Computed values

[r2SCAN] K4Li3Tl2Ga3F18 [P-3m1]: B0 = 52 GPa
[r2SCAN+rVV10] BaSrC3 [#8]: B0 = 58 GPa
[r2SCAN] hexagonal niobium diboride: B0 = 297 GPa
[PBEsol] ordered Cs0.5Li0.5BC7 [#38]: B0 = 112 GPa
[r2SCAN] CaPd6Ag [#194]: B0 = 134 GPa
[r2SCAN] Mn2As2O7 (manganese pyroarsenate) [#5]: B0 = 114 GPa
[r2SCAN] G-phase Sc6Co16Si7: B0 = 161 GPa
[r2SCAN] Fe2CoNiAs8 [#2]: B0 = 129 GPa